Compound, System, Theory, Remark, Result
the reaction HCOOH* → HCOO* + H* on Mo(321) precovered with 2.4 (Cp) per nm², 1.67 nm² cell, harmonic transition-state theory on rev-vdW-DF2, this method missed its lab check on clean surfaces' barriers; the layer has a lower arrangement that the search missed; any barrier to entering the layer is left out, "log10 of the reaction probability per collision from the gas (300 °C, if the layer doesn't block it) 0.0"
CH3OH* → CH3O* + H* on Ru(0001) precovered with 0.6 cymene nm⁻², "1.59 nm² cell, cymene: p-cymene", harmonic transition-state theory on RPBE//rev-vdW-DF2, any barrier to entering the layer is left out, "log10 of the reaction probability per collision from the gas (300 °C, if the layer doesn't block it) -8.6"
elementary step Al(CH3)2Cl* ⟶ Al(CH3)Cl* + CH3* on Al3Ti(110) (Al termination) precovered with 3.6 CH3CH(CH3)O/nm², slab cell with a surface area of 1.4 nm², harmonic transition-state theory on r2SCAN+rVV10//rev-vdW-DF2, "the same calculation in rev-vdW-DF2 missed its lab check on clean surfaces' barriers; the layer rearranges into a higher form than its reference, and a lower one may exist; no saddle, and the path may rise further; may be too fast, as any rise to the separated fragments isn't counted", "log10 of the reaction probability per collision from the gas (300 °C, if the layer doesn't block it) -1.1"
the reaction Al(C2H5)3* → Al(C2H5)2* + C2H5* on Al/Co-terminated CoAl(110) precovered with 14.3 Al per nm², 0.91 nm² cell, harmonic transition-state theory on optB88-vdW//rev-vdW-DF2, "the same calculation in rev-vdW-DF2 missed its lab check on clean surfaces' barriers; the saddle has no imaginary mode on a rigid slab; may be too fast, as any rise to the separated fragments isn't counted", log10 of the reaction probability per collision from the gas (300 °C) 0.0
reaction Rh(C2H4)2(acac)* → Rh(C2H4)2* + acac* on Rh(111) precovered with 1.3 acac per nm², "1.57 nm² cell, acac: acetylacetonate", harmonic transition-state theory on RPBE//rev-vdW-DF2, "any barrier to entering the layer is left out; may be too fast, as any rise to the separated fragments isn't counted", "log10 of the reaction probability per collision from the gas (300 °C, if the layer doesn't block it) -21.0"
Cl loss from SiHCl3* to give SiHCl2* and Cl* on the Si-terminated (112) facet of tetragonal-phase WSi2 already covered by 8.0 Cl adatoms per nm², slab cell with a surface area of 1.24 nm², harmonic transition-state theory on rev-vdW-DF2, "this method missed its lab check on clean surfaces' barriers; the layer has a lower arrangement that the search missed; the surface itself rearranges; counts from the reactant's rearranged layer; the top may be too high, as its layer is in a higher form than the reactant's; may include a further rebuilding of the surface", "log10 of the reaction probability per collision from the gas (300 °C, if the layer doesn't block it) -33.1"
dissociation of surface-bound SiI3OC(CH3)(CHC(CH3)(O)) into surface-bound acetylacetonate (acac) and SiI3 on Ni/Si-terminated NiSi(010) (axes b < a < c), acac: acetylacetonate, harmonic transition-state theory on RPBE//rev-vdW-DF2, "it probably has a faster way to split; may include a sideways shift of the top layer, which this method favours; only an estimate, as no saddle converged", log10 of the reaction probability per collision from the gas (300 °C) -4.6
dissociation of adsorbed IrF6 into adsorbed IrF5 and adsorbed F on the Si-terminated (011) surface of IrSi (b < a < c setting) precovered with 7.6 Cl per nm², slab cell with a surface area of 1.57 nm², harmonic transition-state theory on optB88-vdW//rev-vdW-DF2, "the same calculation in rev-vdW-DF2 missed its lab check on clean surfaces' barriers; the barrier may be too high, as the path starts above the reactants' lowest state; the layer rearranges into a higher form than its reference, and a lower one may exist; any barrier to entering the layer is left out; the saddle is mainly another motion than the bond's breaking; may be too fast, as any rise to the separated fragments isn't counted", "log10 of the reaction probability per collision from the gas (300 °C, if the layer doesn't block it) 0.0"
reaction SiH3N(CH3)2* → N(CH3)2* + SiH3* on Si-terminated C54-TiSi2(111) precovered with 3.7 N(CH3)2 per nm², slab cell with a surface area of 1.36 nm², harmonic transition-state theory on RPBE//rev-vdW-DF2, "the layer rearranges into a higher form than its reference, and a lower one may exist; the barrier may be far too high, as the top wasn't joined to the reactant; no saddle, as the path falls straight to the products; may be too fast, as any rise to the separated fragments isn't counted", "log10 of the reaction probability per collision from the gas (300 °C, if the layer doesn't block it) -25.6"
"dissociation of adsorbed SiH3CH3 into adsorbed SiH2CH3 and H on the Cl-covered, Si-terminated TaSi2(10-12) surface (9.2 Cl nm⁻²)", slab cell with a surface area of 1.53 nm², harmonic transition-state theory on RPBE//rev-vdW-DF2, "the layer has a lower arrangement that the search missed; the surface itself rearranges; the layer rearranges into a higher form than its reference, and a lower one may exist; may include a further rebuilding of the surface; the layer is metastable", "log10 of the reaction probability per collision from the gas (300 °C, if the layer doesn't block it) -22.1"
the reaction H2O2* → 2 OH* on Ir(111) precovered with 2.5 Me-amd per nm², "1.61 nm² cell, Me-amd: N,N'-dimethylacetamidinate", harmonic transition-state theory on rev-vdW-DF2, this method missed its lab check on clean surfaces' barriers; any barrier to entering the layer is left out, "log10 of the reaction probability per collision from the gas (300 °C, if the layer doesn't block it) 0.0"
the reaction Ni(Me-amd)2* → Ni(CH3NC(CH3)NCH2)(Me-amd)* + H* on Al/Ni-terminated NiAl(110) precovered with 5.5 C2H5 per nm², "1.64 nm² cell, Me-amd: N,N'-dimethylacetamidinate", harmonic transition-state theory on r2SCAN+rVV10//rev-vdW-DF2, "the same calculation in rev-vdW-DF2 missed its lab check on clean surfaces' barriers; the barrier may be far too high, as the path may not begin at the reactant's lowest pose; counts from the reactant's rearranged layer; the top may be too high, as its layer is in a higher form than the reactant's; the search may have missed a lower arrangement of the layer; getting through the layer probably has a higher barrier; may be too fast, as any rise to the separated fragments isn't counted", "log10 of the reaction probability per collision from the gas (300 °C, if the layer doesn't block it) -15.8"
reaction Sc(acac)3* → Sc(CH3C(O)CHC(CH2)O)(acac)2* + H* on Al/Sc-terminated Al3Sc(111) precovered with 4.9 CH3 per nm², "2.03 nm² cell, acac: acetylacetonate", harmonic transition-state theory on optB88-vdW//rev-vdW-DF2, "the same calculation in rev-vdW-DF2 missed its lab check on clean surfaces' barriers; any barrier to entering the layer is left out; may be too fast, as any rise to the separated fragments isn't counted", "log10 of the reaction probability per collision from the gas (300 °C, if the layer doesn't block it) -2.2"
reaction Cu(P(CH3)3)(acac)* → Cu(P(CH3)3)* + acac* on Al-terminated θ-CuAl2(001) precovered with 16.4 H per nm², "1.83 nm² cell, acac: acetylacetonate", harmonic transition-state theory on rev-vdW-DF2, "this method missed its lab check on clean surfaces' barriers; the surface itself rearranges; the layer rearranges into a higher form than its reference, and a lower one may exist; may include a further rebuilding of the surface; may be too fast, as any rise to the separated fragments isn't counted; further bonds break past the saddle", "log10 of the reaction probability per collision from the gas (300 °C, if the layer doesn't block it) 0.0"
fragmentation of surface-bound Al(CH3)2Cl into Al(CH3)Cl and CH3 adsorbates on Al-terminated Al3Ta(110) after preadsorption of 8.6 × 10¹⁴ Cl atoms/cm², slab cell with a surface area of 1.4 nm², harmonic transition-state theory on RPBE//rev-vdW-DF2, "the layer has a lower arrangement that the search missed; the surface itself rearranges; may include a further rebuilding of the surface; no saddle, and the path may rise further; may be too fast, as any rise to the separated fragments isn't counted", "log10 of the reaction probability per collision from the gas (300 °C, if the layer doesn't block it) -31.5"
reaction Si3H8* → SiH3SiH2* + SiH3* on Ni-terminated δ-Ni2Si(100) (axes b < a < c) precovered with 2.9 CH2CHCH2 per nm², slab cell with a surface area of 1.05 nm², harmonic transition-state theory on optB88-vdW//rev-vdW-DF2, "the same calculation in rev-vdW-DF2 missed its lab check on clean surfaces' barriers; the layer rearranges into a higher form than its reference, and a lower one may exist", "log10 of the reaction probability per collision from the gas (300 °C, if the layer doesn't block it) 0.0"